Computed values

tetragonal LaMoO₄ (I4₁/a) / r2SCAN / E_form: -2.87 eV atom⁻¹
trigonal CaIr₂P₂ (P3₂21) / r2SCAN+rVV10 / lattice thermal conductivity along the a axis at 300 K from the Boltzmann transport equation with r2SCAN: 4.10 W m-1 K-1 / lattice thermal conductivity along the b axis at 300 K (BTE, r2SCAN): 4.10 W m-1 K-1 / κL,c(300 K) from DFT (r2SCAN) + phonon BTE: 6.75 W m-1 K-1 / cutoff MFP giving half of the total lattice thermal conductivity at 300 K by the BTE with the r2SCAN meta-GGA: 54.1 nm / average LTC at 300 K excluding isotope scattering, from r2SCAN Boltzmann transport calculations: 5.01 W m-1 K-1 / relative weight of four-phonon processes in the scattering of heat-conducting phonons at 300 K (r2SCAN Boltzmann transport): 2.7 %
farringtonite-type Co₃(PO₄)₂ / Boltzmann equation in r2SCAN+U / proportion of κ_lat due to intermode phonon tunnelling at 300 K (Boltzmann transport, r²SCAN+U): 8.82 % / mean fractional phonon linewidth ⟨Γ/ω⟩ at T = 300 K from r²SCAN+U: 2.2 %
rhombohedral LiSr₄In₃ (R3̄m) / r2SCAN+rVV10 / ωp,a: 3.23 eV / intraband plasma frequency for b-axis polarisation: 3.23 eV / plasma energy along the c direction: 3.39 eV / intraband plasma frequency maximised over crystal directions: 3.39 eV
BaAl3Si (I4mm) / r2SCAN / bulk modulus: 58 GPa
monoclinic YMoN₃ (C2/c) / r2SCAN+rVV10 / total magnetic moment per atom: 0.00 Bohr magnetons per atom
SrCaMgBi2 (Cmc21) / r2SCAN+rVV10 / bulk modulus: 35 GPa
rhombohedral Dy₃CrO₆ (R3̄) / r2SCAN+U (remark: 4f levels left out) / calculated minimum vertical gap between the valence and conduction bands: 3.54 eV / calculated band gap in the presence of spin-orbit coupling: 3.34 eV